| compound | symmetry | method | formation energy [eV per atom] | experiment |
|---|---|---|---|---|
| Ag2TeSe | Pca21 | PBE | -0.04 | - |
| Fe3MnN4 | I-42m | r²SCAN | -0.21 | - |
| AlPO4 | R-3 | r²SCAN+rVV10 | -2.85 | AlPO4 (phase not stated): formation enthalpy -1733.8 kJ/mol (single crystal, 298 K) |
| MnCo2S6 | Pnnm | PBE | -0.44 | - |